Calculated properties

Crystal & System & Theory & Remark & Gibbs energy change under standard-state conditions at 25 °C [kJ/mol] \\
\hline
aqueous conversion of [Ni(C2H6O7P2)(H2O)4] (octahedral, triplet, ligand bound by 2 phosphoryl O, protonated at alcohol O and phosphoryl O ×2) to [Ni(C2H6O7P2)(H2O)3] (octahedral, triplet, ligand bound by 1 alcohol OH and 2 phosphoryl O, protonated at coordinated alcohol O and phosphoryl O ×2) & balanced by liquid water; ligand, in any protonation state: 1-hydroxyethane-1,1-diphosphonate & PBE0-D3(BJ)/SMD//B3LYP-D4 with no outer waters & not checked against measurements & 9.7 \\
aqueous conversion of [Hf(H3SiO4)(OH)3(H2O)2] (distorted octahedral, singlet, ligand bound by 1 O, protonated at O ×3) to [Hf(H3SiO4)(OH)3(H2O)3] (pentagonal bipyramidal, singlet, ligand bound by 1 O, protonated at O ×3) & balanced by liquid water; ligand, in any protonation state: silicate & LC-ωPBE-D3(BJ)/SMD//B3LYP-D4 with no outer waters & not checked against measurements & 36.8 \\